Computed values

Within r2SCAN meta-GGA, a slab cut parallel to the (100) plane of CsAgBr$_2$ (approx. thickness 10 Å, Li instead of the outermost Ag) is found to have an ionization potential (IP) of 5.5 eV. A neutral Al-on-Mo antisite (next to 12 Al) in Mo2RuAl5 [P4/mmm] (32-atom cell, from the pure elements) was studied in r2SCAN meta-GGA, where its ΔE$_f$ equals 1.1 eV.